non-crystalline SiOₓ of composition x = 1.5 (Si44O66 cell), reaction Si-Si + HCl → Si-Cl + H-Si of one molecule with one Si-Si bond, one typical bond, r = 2.37 Å, attacked Si with CN_O = 3 and CN_Si = 1, leaving Si with CN_O = 2 and CN_Si = 2, leaving-atom angles to the bond 99°/109°/117° by transition-state theory on r2SCAN+rVV10 (remark: not checked against measurements; the glass is a bond-switching model; other bonds change too; no tunnelling or back reaction) → log10 of the pre-exponential factor in s⁻¹ at 25 °C, including the zero-point contribution 13.5, decadic logarithm of the rate coefficient in s⁻¹ for a molecule in the site neighbouring the bond at 400 °C 5.0, log10 of the reaction rate per bond in s⁻¹ at 400 °C, in equilibrium with the gas at 1 bar -8.9, log10 of the pre-exponential factor in s⁻¹ at 400 °C, including the zero-point contribution 13.1, decadic logarithm of the rate coefficient in s⁻¹ for a molecule in the site neighbouring the bond at 900 °C 8.3, log10 of the reaction rate per bond in s⁻¹ at 900 °C, in equilibrium with the gas at 1 bar -2.7
elementary step SiH2I2* → SiH2I* + I* on tetragonal MoSi2(112) (Si termination) with CO pre-adsorbed at 9.7 per nm², lateral cell area: 1.24 nm² by harmonic transition-state theory on rev-vdW-DF2 (remark: this method missed its lab check on clean surfaces' barriers; the surface itself rearranges; the layer rearranges into a lower form than its reference; an adsorbed state may be short-lived; the layer has a lower arrangement that the search missed; the barrier may be too high, as the path starts above the reactants' lowest state; counts from the reactant's rearranged layer; the top may be too high, as its layer is in a higher form than the reactant's; may include a further rebuilding of the surface) → log10 k_fwd (s⁻¹) at 200 °C -9.9, log10 k_fwd (s⁻¹) at 300 °C -6.1, log10 k_fwd (s⁻¹) at 400 °C -3.4
amorphous oxide of In and Zn in the atomic ratio 1:5, Zn atom (bonded to 4 O; 3.06 Å from the defect) at an O vacancy (charge +2; the missing O was bonded to 4 Zn; nearest metals Zn at 2.1 Å, Zn at 2.4 Å, Zn at 2.5 Å, Zn at 3.1 Å and Zn at 3.2 Å) by DFT-r2SCAN (remark: such values missed their lab check; a learned potential made the glass; includes a lasting rearrangement of the glass) → ⁶⁷Zn quadrupolar coupling constant C_Q 24.0 MHz, EFG tensor asymmetry 0.54
dissociation of adsorbed N2O into adsorbed N2 and O on O-precovered Mo(110) (10.7 O atoms per nm²), lateral cell area: 1.12 nm² by RPBE//rev-vdW-DF2 (remark: not checked against measurements; the layer rearranges into a higher form than its reference, and a lower one may exist; an adsorbed state may be short-lived; it may split as it lands; the layer has a lower arrangement that the search missed) → ΔE_r (each adsorbed species calculated separately) -3.40 eV